DFT results

compound & method & remark & activation barrier relative to the adsorbed reactant [eV] & apparent activation energy relative to the gas-phase reactant [eV] \\
\hline
*CH3Cl → *CH3 + *Cl over Mo(321) & optB88-vdW//rev-vdW-DF2 & the same calculation in rev-vdW-DF2 missed its lab check & 0.15 & -0.74 \\